DFT results

At the DFT-LDA level, a neutral V_Ag center in Ag1 Al4 Co1 Ni2 (P4/mmm) (32-atom simulation cell) (remark: doubtful) shows a total spin magnetic moment of the cell of 2.448 μB.

According to r2SCAN+rVV10, a Br_S center (site 2 of 4) in Mn1 S4 Sb2 (P-1) (site fraction 1/16) (remark: not the ground state; doubtful: the moment doesn't fit the electron count, so bands are partly filled on this k-mesh) has a total spin magnetic moment of the cell of 20.33 μB and a largest single-site spin moment (m_max) of 4.458 μB.

According to r2SCAN meta-GGA, a neutral V_Mn center in stannite-type CuMn₂InSe₄ (32-atom simulation cell) has a total spin magnetic moment of the cell of 3 μB and a largest single-site spin moment (m_max) of 4.391 μB.

At the r2SCAN+D3(BJ)-ATM level, a Bi_Mg center in ordered Mg₀.₄Cd₀.₂Zn₀.₄Te (I-4m2) (site fraction 1/6) shows a total spin magnetic moment of the cell of 1 μB and a largest single-site spin moment (m_max) of 0.360 μB.